DFT results

compound, space group, system, functional, remark, "principal value of the isotropic elastic dipole tensor, P, for q = +1 and EF = E_VBM (positive = expansive) [eV]"
diamond cubic Si, Fd-3m, "interstitial Zr, in its lowest form at each charge", DFT-r2SCAN, the spin is unsure, 9.8